DFT results

formula, symmetry, case, functional, remark, result
monoclinic La₃Ni₂Zn, "P2₁/c, #14", -, DFT-r2SCAN, -, net magnetic moment μ 0.00 Bohr magnetons per atom
monoclinic TbNbO₄, "C2/c, #15", -, DFT-HSE06, 4f levels left out, calculated band gap 5.22 eV
monoclinic MgSc₂Si₂O₈, "P2₁/c, #14", -, DFT-r2SCAN, -, bulk elastic modulus 117 GPa
triclinic Li₂Zn₅Si₅O₁₆, "P1, #1", neutral point defect V_O, r2SCAN+U, -, total magnetic moment change ΔM upon vacancy formation 0.00 μB